According to r2SCAN, AlSiTe<sub>3</sub> (P-31m) has a high-frequency dielectric constant ε<sub>∞</sub> (r2SCAN) of 10.10.